DFT results

Within PBE, a (001) slab of tetragonal lanthanum zirconium arsenide (LaZrAs) (space group P4/nmm, no. 129) is found to have an electron work function of 2.43 eV.

The (001) surface of NaNiSi (space group P4/nmm) (no spin) was studied in r2SCAN+rVV10, where its electron work function equals 2.11 eV.

a hexagonal intermetallic ThRh2(10-12) slab (space group P63/mmc, no. 194) was studied in PBE, where its electron work function equals 3.47 eV.

a hexagonal Ba3 S3 Sc1 Te2(10-10) slab (space group P63/mcm, no. 193) was studied in r2SCAN+rVV10, where its electron work function equals 1.99 eV.

Within r2SCAN, an orthorhombic intermetallic Zr2Ir2Zn(101) slab (space group Immm, no. 71) is found to have an electron work function of 3.47 eV.

The (0001) surface of Ni2Ga3 (space group P-3m1) (no spin) was studied in r2SCAN, where its electron work function equals 4.63 eV.

a tetragonal intermetallic ZrPd2(001) slab (space group I4/mmm, no. 139) was studied in r2SCAN, where its electron work function equals 4.49 eV.

Within r2SCAN, a hexagonal intermetallic Li2Pt(10-10) slab (space group P6/mmm, no. 191) is found to have an electron work function of 2.70 eV.

a L12 VRh3(111) slab was studied in r2SCAN+rVV10, where its electron work function equals 5.16 eV.

Within r2SCAN+rVV10, a NaCl-type protactinium monocarbide(100) slab is found to have an electron work function of 2.15 eV.

an orthorhombic intermetallic BaAg(100) slab (space group Pnma, no. 62) was studied in r2SCAN, where its electron work function equals 2.09 eV.

The (001) surface of KLiPt3Ga4 (space group P4/mmm) was studied in PBE, where its electron work function equals 2.23 eV.

Within PBE, a tetragonal intermetallic Th2Zn(211) slab (space group I4/mcm, no. 140) is found to have an electron work function of 3.49 eV.

Within r2SCAN, the (101) surface of SmVB4 (space group Pbam) is found to have an electron work function of 3.44 eV.

a B2 PdCu(110) slab (space group Pm-3m, no. 221) was studied in r2SCAN, where its electron work function equals 5.03 eV.

Within r2SCAN+rVV10, the (10-1) surface of Ac2C2Te (space group C2/m) is found to have an electron work function of 2.57 eV.